Task: estimate the r²SCAN + SOC result for RbNa₃Be₄Cl₁₂ [No. 155].
Answer: valence-band spin-splitting energy 0.00 meV and conduction-band spin splitting Δc 0.00 meV

Task: estimate the r²SCAN result for Ho7Au2Te2 [C2/m].
Answer: incompressibility 66 GPa

Task: estimate the r²SCAN+rVV10 shifted to the HSE06 gap result for Ba₃SeS₂ [No. 71].
Answer: long-wavelength refractive index 2.13, optical permittivity ε_opt 4.54, index of refraction n for 589 nm light 2.24, long-wavelength birefringence 0.002, refractive-index anisotropy at 589 nm 0.002 and Vd 13

Task: estimate the r²SCAN result for La₃MgGa₂ [No. 123].
Answer: 450 nm reflectance 58 %, 550 nm reflectance 61 %, 633 nm reflectance 59 % and 650 nm reflectance 59 %

Task: estimate the r²SCAN+rVV10 result for Bi2Po2S [R-3m].
Answer: energy above the convex hull 0.0 meV atom⁻¹, cohesive energy 2.88 eV per atom, ρ 8.73 g cm⁻³ and E_form (SOC) -0.168 eV per atom

Task: estimate the r²SCAN+rVV10 shifted to the HSE06 gap result for Ba₃Sn₂As₄ [No. 15].
Answer: computed excess of the optical onset over the energy gap 0.32 eV, threshold energy for direct absorption of 10 per micrometer 1.88 eV, direct-transition absorption coefficient α(589 nm) 13 per μm and ideal solar cell efficiency for a 0.5 μm thick absorber with direct absorption only 23.4 %

Task: estimate the r²SCAN+rVV10 result for NaTl2SnBr5 [Cmc21].
Answer: energy above the convex hull 70 meV atom⁻¹, cohesive energy 2.90 eV per atom, ρ 5.37 g cm⁻³ and E_form (SOC) -1.000 eV per atom

Q: What does r²SCAN give for Zr₄Pt [No. 87]?
A: The imaginary part of the interband dielectric function at 0.5 eV is 95, the imaginary part of the interband dielectric function at 0.75 eV is 72, the imaginary part of the interband dielectric function at 1 eV is 49, the imaginary part of the interband dielectric function at 1.25 eV is 35, the imaginary part of the interband dielectric function at 1.5 eV is 33 and the imaginary part of the interband dielectric function at 2 eV is 20.